Computed values

Task: estimate the r2SCAN result for ordered Cs0.5Rb0.5AlS2 (space group C2, No. 5) (uniaxially strained by -3% along [010]).
Answer: mean atomic volume 29.6 A^3/atom

Q: What does PBEsol give for ZnCuAs (space group P63mc, No. 186)?
A: The lowest ω_opt(Γ) (< 0 if imaginary) is 29.98 cm⁻¹.

Q: What does r2SCAN give for ZrHf2N (space group Cmmm, No. 65) (uniaxially strained by +1.2% along [010])?
A: The mean atomic volume is 17.8 A^3/atom.

Task: estimate the PBEsol result for Cd4BeSe5 (space group I-4, No. 82).
Answer: mean atomic volume 25.3 A^3/atom

In experiments on unstrained HfO2 (phase not stated), the electronic permittivity is 4 (refractive index squared) and the refractive index is 1.95 (infrared).
Q: What does PBEsol give for hafnium oxide (HfO2) (space group P42/nmc, No. 137) (uniaxially strained by +2% along [110])?
A: The lowest ω_opt(Γ) (< 0 if imaginary) is 44.84 cm⁻¹, the one-third of the trace of the high-frequency dielectric tensor is 5.189 and the zero-frequency electronic refractive index (directional average) is 2.278.

Task: estimate the revTPSS result for Al4N3P (space group Cm, No. 8) (remark: doubtful: it includes the strain energy of another functional's geometry).
Answer: formation energy -0.95 eV atom⁻¹

As measured, unstrained Ta (body-centered cubic, Im-3m) has a resistivity of 13.5 μΩ cm (293 K).
Task: estimate the r2SCAN result for tantalum (Ta) (space group Im-3m, No. 229) (under biaxial strain of -0.5% in the (111) plane).
Answer: resistivity ρ at 300 K 14.2 μΩ·cm

Task: estimate the LDA result for Sc2SeTe (space group C2/m).
Answer: average DOS within approximately ±0.4 eV of the Fermi level 0.616 states/eV per atom